First-principles data

With DFT (PBE), we obtain for MoCaSr2O6 (Fm-3m) (remark: without LO-TO splitting) a highest zone-center phonon of 817 cm-1.
Calculations on ZrHfSe4 (I-4m2) (uniaxially strained by +3% along [001], zero transverse strain) with DFT (PBE) (remark: without LO-TO splitting) yield a highest zone-center phonon of 195 cm-1.
With MACE-MPA-0+D3(BJ) (machine-learned potential), we obtain for LaCsTe2 (R-3m) (remark: without LO-TO splitting) a highest zone-center phonon of 136 cm-1.
With DFT (PBE), we obtain for In4As3P (P-43m) (remark: doubtful; without LO-TO splitting) a highest zone-center phonon of 277 cm-1.